Calculated properties

KLi2Sb in No. 59
functional: HSE06
magnetic moment: 0.0 μB/atom

La2Cr2C3 in No. 12
functional: PBEsol
magnetic moment: 0.0 μB/atom

γ-dicalcium germanate
functional: r²SCAN
magnetic moment: 0.0 μB/atom

BaCdPb in No. 194
functional: r²SCAN
magnetic moment: 0.0 μB/atom

NaSrBi in No. 62
functional: r2SCAN+rVV10
magnetic moment: 0.0 μB/atom

Li2PdF4 in No. 139
functional: r²SCAN
magnetic moment: 0.0 μB/atom

Ba2Mn2SbAs3 in No. 44
functional: r²SCAN
magnetic moment: 0.0 μB/atom

Cs2Si2S5 in No. 15
functional: HSEsol
magnetic moment: 0.0 μB/atom

Li2MnAuF8 in No. 2
functional: r2SCAN+U+rVV10
remark: the magnetic order is undecided
magnetic moment: 0.0 μB/atom

Zr5ZnSb3 in No. 193
functional: r2SCAN+rVV10
magnetic moment: 0.0 μB/atom

ScPt2Zn in No. 225
functional: r²SCAN
magnetic moment: 0.0 μB/atom

BeTeO4 in No. 82
functional: HSE06
magnetic moment: 0.0 μB/atom